Calculated properties

Y6C2NO3 (C2/m, No. 12), P = 2 GPa; PBEsol; density of states N(E) averaged over approximately E_F ± 0.4 eV: 0.133 states/eV per atom
BaTa2O6 (P-31m), +3% biaxial strain in the (11-20) plane; PBEsol (remark: without LO-TO splitting); top zone-centre optical mode: 750 cm^-1